## Cd3MgS2Te2 (space group Pmm2), +0.8% biaxial strain in the (100) plane
BLYP+D3 results
V/N: 29.4 Å³ per atom

## Ti2V3Rh (space group R-3m)
SevenNet-0 (machine-learned potential) results
V/N: 15.1 Å³ per atom

## BaMnOsO6 (space group P312), -4.5% (0001) biaxial strain, out-of-plane dimension fixed
HSE06 hybrid DFT results
remark: doubtful
theoretical Eg: 0.00 eV

## MnFe3Ni12 (space group P4/mmm)
HSE06 hybrid DFT results
V/N: 11.3 Å³ per atom

## NaLiZrF6 (space group P312), lattice fixed to that of NaLiTiF6
OFR2 results
directional harmonic mean hole mass ⟨1/mh*⟩⁻¹: 2.117 m_e

## W2MoSiC4 (space group P3m1), P3m1 site ordering, fraction of unlike pairs = 20%
DFT-LDA results
N(E) within ~0.4 eV of EF: 0.525 states/eV per atom

## C4H11NO2S (space group Pmn21), +3.38% shear strain between [100] and [001]
HSE06+D3 results
mean NN distance: 1.155 Å
shortest H–X distance (X in the first shell): 1.017 Å
longest H–X distance (X = first-shell neighbor): 1.091 Å

## Pb3HgS4 (space group P1)
PET-OMAD-S (machine-learned potential) results
remark: without LO-TO splitting
highest optical phonon frequency at Γ: 295 1/cm

## MnFeCo4Ga2 (space group P4/mmm)
DFT-LDA results
C13: 209.5 GPa
C33: 302.3 GPa
C44: 159.7 GPa
maximum spin magnetic moment on a single atom: 2.675 μ_B
magnetocrystalline anisotropy K per atom (K > 0 for an easy axis): -0.005 meV per atom
magnetocrystalline anisotropy energy density (positive for an easy axis): -0.076 MJ/m³

## MgHf2Ni4Al (space group P-31m)
DFT (PBEsol) results
V/N: 14.4 Å³ per atom

## Y2MnZrS6 (space group R3), spin-parallel state
GAM results
theoretical Eg: 1.86 eV

## Ni3Li3Ga2 (space group Pmmm)
DFT (PBEsol) results
N(E) within ~0.2 eV of EF: 0.403 states/eV per atom

## NaBiTi2O6 (space group C2/c)
r2SCAN meta-GGA results
remark: doubtful
electron effective mass m*: 2.74 m_e

## Ti6VAl5 (space group P2/m)
r2SCAN+rVV10 results
remark: doubtful: it includes the strain energy of another functional's geometry
formation enthalpy: -0.36 eV/atom

## Pb2GeF8 (space group C2/m)
r2SCAN meta-GGA results
V/N: 15.5 Å³ per atom

## C18H12Br4 (space group P-1)
TM results
directional harmonic mean hole mass ⟨1/mh*⟩⁻¹: 0.572 m_e

## CaGeTe2 (space group P4/mmm)
DFT (PBEsol) results
energy relative to the R-3m ordering: -12.57 meV per atom

## MgZr4N5 (space group Immm)
r2SCAN+SOC results
N(E) within ~0.2 eV of EF: 0.234 states/eV per atom

## Hf8Co (space group I4/mmm)
RPA@r2SCAN results
formation enthalpy: 0.13 eV/atom

## NaBaTiBiO6 (space group F-43m)
DD-r2SCANH results
theoretical smallest direct gap: 2.705 eV

## alpha-Fe, +3% (110) biaxial strain, out-of-plane dimension fixed
OFR2 results
net spin moment: 2.26 μ_B/atom
experimental value: unstrained Fe (Im-3m): saturation moment per atom 2.219 μB (0 K)

## AgIn3As2Te2 (space group P-4m2)
DFT-LDA results
remark: doubtful: it includes the strain energy of another functional's geometry
formation enthalpy: -0.19 eV/atom

## Ca2AuO2Cl (space group R-3m), biaxially strained by +1% in the (0001) plane
RS-DDH results
theoretical smallest direct gap: 4.858 eV

## Al4SnGeTe2 (space group I-4), [110] axis strained by +2.4%, remaining dimensions unchanged
r2SCAN+D3(BJ) results
theoretical Eg: 1.11 eV